InGaZnO4 in the amorphous phase, O atom (bonded to 2 In and 1 Zn; 3.47 Å from the defect) at an O vacancy (charge +2; the missing O was bonded to 1 In, 1 Ga and 1 Zn; nearest metals In at 2.1 Å, Ga at 2.3 Å, Zn at 2.4 Å, In at 3.0 Å and In at 3.4 Å); r2SCAN (remark: not checked against measurements; a learned potential made the glass; without the cell's charged background, about 0.2 eV higher per unit of positive charge; with the core hole its sign may differ); initial-state O 1s binding-energy shift (relative to its element's mean in the defect-free film): -0.13 eV; initial-state O 1s binding-energy shift (relative to the same atom without the defect): 0.33 eV